First-principles data

[transition-state theory on optB88-vdW//r2SCAN+rVV10] bare TiN(100), reaction Ru(tmm)(CO)3 → Ru(tmm)(CO)2* + CO* (Ru(tmm)(CO)3 = tricarbonyl(trimethylenemethane)ruthenium) at a full inhibitor layer of diethyl disulfide (bound by Et2S2 → 2 C2H5S*; 2.8 per nm²), 1.78 nm² cell, gas at 10 Pa (remark: not checked against measurements; its electronic state is in doubt; the product can fall back, so it assumes a further step that takes 1 s; with estimated vibrations): log10 of the net rate per site in s⁻¹, ignoring competing reactions (150 °C) = -23.5, log10 of the net rate per site in s⁻¹, ignoring competing reactions (250 °C) = -19.8, log10 of the net rate per site in s⁻¹, ignoring competing reactions (350 °C) = -18.5
[transition-state theory on r2SCAN+rVV10] amorphous HfO2 with 6.7 OH per nm², HfCl4 adsorbed on a full inhibitor layer of butanoic acid (bound by nPrCOOH + OH* → C4H7O2* + H2O; 5.0 per nm²), 1.19 nm² cell (remark: not checked against measurements; one patch of a glass that a learned potential made; with estimated vibrations): log10 of the rate constant of molecular desorption in s⁻¹ (150 °C) = 12.3
[transition-state theory on optB88-vdW//r2SCAN+rVV10] amorphous SiO2 with 4.1 OH per nm², reaction O-H* + Ru(EtCp)2 → O-Ru(EtCp)* + EtCpH (Ru(EtCp)2 = bis(ethylcyclopentadienyl)ruthenium) at a full inhibitor layer of 1,3-diisopropylimidazol-2-ylidene (bound by IiPr + H* → C9H17N2*; 0.7 per nm²), 1.45 nm² cell, gas at 10 Pa (remark: not checked against measurements; one patch of a glass that a learned potential made; the slab has a lower form; with estimated vibrations): log10 of the rate constant of desorption of the gaseous product in s⁻¹ (250 °C) = 0.9
[r2SCAN+rVV10] clean ruthenium (0001) surface, tetrakis(dimethylamido)hafnium adsorbed on a full inhibitor layer of 1-hexene (bound by BuCHCH2 → C6H11* + ½ H2; 4.4 per nm²), less one molecule per cell,, 1.57 nm² supercell (remark: not checked against measurements): molecular adsorption energy (negative if bound) = -1.06 eV
[optB88-vdW//r2SCAN+rVV10] clean tungsten (110) surface, inhibitor layer of butanethiol (bound by BuSH → C4H9S* + ½ H2), 1.48 nm² supercell (remark: r2SCAN+rVV10 missed its lab check on layers' densities and losses): saturation coverage (until sites run out or further molecules gain over 2.0 eV less than the first) = 6.1 molecules per nm²
[transition-state theory on optB88-vdW//r2SCAN+rVV10] clean copper (111) surface, reaction Ru(tmm)(CO)3 → Ru(CO)3* + tmm* (Ru(tmm)(CO)3 = tricarbonyl(trimethylenemethane)ruthenium), 0.88 nm² slab cell, gas phase at 10 Pa (remark: r2SCAN+rVV10 missed its lab check on sticking probabilities; a lower, reacted state exists; crowded by its periodic images; the product can fall back, so it assumes a further step that takes 1 s; the saddle covers only part of the step; the saddle may be that of another motion; with estimated vibrations): log10 of the net rate per site in s⁻¹, ignoring competing reactions (150 °C) = -2.1, log10 of the net rate per site in s⁻¹, ignoring competing reactions (250 °C) = -4.2, log10 of the net rate per site in s⁻¹, ignoring competing reactions (350 °C) = -5.7, log10 of the net rate per site in s⁻¹, ignoring competing reactions (450 °C) = -6.6